Crystal & Symmetry & Case & Theory & avg. Bader charge (3 Te sites, 3.7 Å from defect center) [e] & avg. Bader charge (3 Cd sites, 4.2 Å from defect center) [e] & avg. Bader charge (2 Te sites, 4.9 Å from defect center) [e] & avg. Bader charge (6 Cd sites, 4.9 Å from defect center) [e] & avg. Bader charge (3 Te sites, 5.8 Å from defect center) [e] \\
\hline
zinc-blende CdTe & F-43m & Na on Cd's site next to a vacancy of Te, charge +1 & r²SCAN & -0.74 & 0.56 & -0.60 & 0.60 & -0.60 \\